First-principles data

compound	system	functional	remark	calculated mean energy of the minority-spin In p level in the gap (above the valence band edge) [eV]	calculated bottom of the minority-spin In p level in the gap (above the valence band edge) [eV]	calculated top of the minority-spin In p level in the gap (above the valence band edge) [eV]	filling of the minority-spin In p level in the gap [%]	share on In of the minority-spin In p level in the gap [%]
3C-SiC (F-43m) with In on 0.926% of the C sites (4.5×10²⁰ cm⁻³)	periodic array of neutral dopants, at the undoped r2SCAN lattice, no spin-orbit coupling	r2SCAN	not checked against measurements	1.48	1.42	1.54	67	31
indium-doped 4H-SiC (P6_3mc) containing 1.3×10²¹ cm⁻³ of substitutional In_C (2.78% of that sublattice)	periodic array of neutral dopants, site beside 4 Si (hexagonal), at the undoped r2SCAN lattice, site symmetry 3m, no spin-orbit coupling	LAK on r2SCAN geometries	not checked against measurements; another form is close in energy, and other methods may prefer it	1.80	1.26	2.52	68	32
3C-SiC (F-43m) with In on 1.56% of the C sites (7.6×10²⁰ cm⁻³)	periodic array of neutral dopants, at the undoped r2SCAN lattice, no spin-orbit coupling	LAK on r2SCAN geometries	not checked against measurements	1.79	1.44	2.07	67	31